Computed values

DFT (PBEsol) gives chlorine incorporated on the oxygen sublattice (site 2 of 2) in Sn₂TiO₆ (P4₂/mnm) (site fraction 1/24) (remark: doubtful: the moment doesn't fit the electron count, so bands are partly filled on this k-mesh) a cell spin magnetic moment of 0.785 Bohr magnetons and a largest on-site spin moment of 0.173 Bohr magnetons.